Computed values

Formula & Symmetry & Case & Method & Mean electron effective mass [m_e] \\
\hline
BiAg3Cl6 & R-3, No. 148 & - & r2SCAN, over all directions & 0.70 \\
Ba3Ca2Si2N6 & C2/c & - & HSE06 with spin-orbit coupling where it matters, over all directions & 0.58 \\
Ruddlesden–Popper Sn2Ba3O7 & - & - & r2SCAN+rVV10 & 0.39 \\
NbInO3 & C2/m, No. 12 & - & r2SCAN & 2.48 \\
NbGe38Sb7I8 & R3, No. 146 & - & r2SCAN, without spin-orbit coupling, over all directions & 1.86 \\
Li3Ni4SbO8 & C2/m & - & r2SCAN+rVV10 & 1.89 \\
TlCdI3 & Pnma & - & r2SCAN+rVV10, without spin-orbit coupling, over all directions & 0.57 \\
CaTi2O5 & Pmmn & - & HSE06 with spin-orbit coupling where it matters, over all directions & 1.25 \\
orthorhombic AlYO3 & - & - & HSE06 with spin-orbit coupling where it matters, over all directions & 1.99 \\
InAg2BSe4 & I-4, No. 82 & - & r2SCAN, without spin-orbit coupling, over all directions & 0.13 \\
SrSiN2 & P21/c, No. 14 & - & HSE06 with spin-orbit coupling where it matters, over all directions & 0.43 \\
half-Heusler PtScSb & - & - & r2SCAN+rVV10 & 1.06 \\
GaZnAgTe3 & C2221, No. 20 & - & r2SCAN, without spin-orbit coupling, over all directions & 0.10 \\
Mg2SrSb2 & P-3m1, No. 164 & carriers: electrons & HSE06 with spin-orbit coupling where it matters, over all directions & 0.31 \\
NbCu2KS4 & Ama2, No. 40 & - & r2SCAN, without spin-orbit coupling, over all directions & 2.43 \\
LaTaON2 & Fmmm & - & HSE06 with spin-orbit coupling where it matters, over all directions & 0.33 \\